Calculated properties

- orthorhombic Cd3Hg3Zn2Se8 in Cmm2, #35: hybrid DFT (HSE06) calculated max. energy gap near EF 0.975 eV, calculated occupied-unoccupied gap 0.975 eV
- hexagonal ScPd2Ga in P63/mmc, #194, (10-10) surface, d_slab = 11.1 Å: r2SCAN+D3(BJ) γ_surf 2.09 J/m²
- monoclinic ZrSeTe in C2/m, #12, two-dimensional crystal, 2 monolayers: rev-vdW-DF2 density of states N(E) averaged over approximately EF ± 0.2 eV 0.164 states/eV per atom
- CaPd2GeSi in P4/nmm, neutral Si vacancy, 40-atom cell, from the pure elements: hybrid DFT (HSE06) (remark: doubtful: it includes the strain energy of another functional's geometry) E_form 1.34 eV
- PtNi2, film with its surfaces parallel to the (001) planes, approximately 11 Å thick, with Co on the outermost Ni sites: DFT-PBEsol mean NN distance 2.502 Å, separation of the outermost nuclei along the surface normal 9.048 Å, distance from a substituent to the closest unsubstituted atom of the slab 2.456 Å
- cubic ZrIrNiAl in F-43m, #216, point defect Zn_Al, sublattice concentration 1/8: DFT (r2SCAN) lattice parameter a 6.228 Å, mean distance between the dopant and its 8 nearest neighbours 2.744 Å, relative change in mean atomic volume -0.123 %
- tetragonal CsMg2Cd2As3 in P4mm, #99, neutral point defect v_Cs, 32-atom supercell, referenced to the pure elements: MACE-MPA-0 (machine-learned potential) E_form 1.71 eV
- triclinic ordered Ge0.9375Si0.0625 in P1, #1, neutral point defect v_Ge (site 8 of 15), 32-atom simulation cell, Ge-rich chemical potentials: PET-MAD-S 1.6 (machine-learned potential) E_form 2.49 eV
- tetragonal TaNbAu in P4/nmm, #129: PET-MAD-S 1.6 (machine-learned potential) average volume per atom 17.8 Å3/atom
- orthorhombic ordered Ge0.75Si0.25 in Pmm2, #25, (010) surface, slab thickness 19.5 Å, H-passivated: r2SCAN+D3(BJ) CBM depth below vacuum 3.70 eV
- tetragonal Ru2CoAl2 in I4/mmm, #139, (001) surface, d_slab = 7.0 Å: DFT (r2SCAN) net magnetic moment μ 0.61 Bohr magnetons per atom
- triclinic ordered Ge1.5Si5.5C in P1, #1, neutral point defect v_Si (site 6 of 11), 32 atoms per supercell: DFT-PBEsol (remark: doubtful: it relaxed to a cell whose proportions differ from the given one's by over 8%) density of states N(E) averaged over approximately EF ± 0.4 eV 0.187 states/eV per atom
- monoclinic MgZn2In2O6 in Cm, #8: DFT-PBEsol average volume per atom 12.7 Å3/atom
- α-TiCl3 in R-3, #148, two-dimensional crystal, 1-layer: DFT (LDA) density of states N(E) averaged over approximately EF ± 0.2 eV 0.674 states/eV per atom, spin polarisation in the vicinity of the Fermi level 99.01 %, maximum site-projected spin moment 0.900 μB
- BeZnTe2 in Pna21, (010) surface, 16.5 Å film: hybrid DFT (HSE06) calculated direct band gap 3.087 eV
- MgIr4, film with its surfaces parallel to the (110) planes, ≈13-Å-thick layer, film plane {210} in the underlying cubic frame, outermost Ir exchanged for Pt: DFT (r2SCAN) work function 5.22 eV
- monoclinic MgAg2SiTe2S2 in C2, #5: r2SCAN+D4 (remark: doubtful) directionally averaged hole effective mass (harmonic mean) 1.099 m₀
- YMnAu4, (110) film, about 8 Å thick: hybrid DFT (HSE06) density of states N(E) averaged over approximately EF ± 0.2 eV 0.414 states/eV per atom, spin polarisation in the vicinity of the Fermi level -27.96 %, maximum site-projected spin moment 4.558 μB
- monoclinic ScAgV2O7 in C2, #5: DD-RSH-CAM calculated max. energy gap near EF 5.104 eV, calculated occupied-unoccupied gap 5.104 eV
- trigonal CaCu6Sb4 in P3, #143, neutral point defect v_Sb (9-fold site), 33 atoms per supercell: DFT-PBEsol density of states N(E) averaged over approximately EF ± 0.4 eV 0.369 states/eV per atom
- rhombohedral YAlCO in R-3m, #166, point defect N_C, sublattice concentration 1/8: DFT-PBEsol (remark: doubtful) energy of substitution -2.09 eV
- orthorhombic La5FeAg2 in Pbam, #55, (010) surface, d_slab = 12.2 Å: DFT-PBEsol mean NN distance 2.775 Å, z_max − z_min of the slab's atomic positions 10.61 Å, smallest interatomic separation 2.367 Å
- tetragonal Ta8Nb in I4/mmm, #139, (110) surface, d_slab = 13.9 Å: DFT-PBEsol γ_surf 2.63 J/m²
- rhombohedral Ag6Al in R-3, #148: HISS calculated VBM–CBM gap 0.00 eV